When molybdenum oxytrichloride (MoOCl3) (space group P21/c, No. 14) is calculated with rev-vdW-DF2 (remark: not checked against measurements; has imaginary modes; open d shells are described poorly without a U), the ΔEf (from solid Mo and O₂ gas and Cl₂ gas) is -1.30 eV/atom.

When vanadium tetrafluoride (VF4) (space group P21/c, No. 14) is calculated with rev-vdW-DF2 (remark: not checked against measurements; has imaginary modes; open d shells are described poorly without a U), the ΔEf is -2.88 eV/atom. In experiments on it, the formation enthalpy is -1343 kJ/mol (298 K).